Calculated properties

Q: What does HSE06 give for CuBe2InSe4 [I-4]?
A: The ΔEf is -0.7 eV/atom.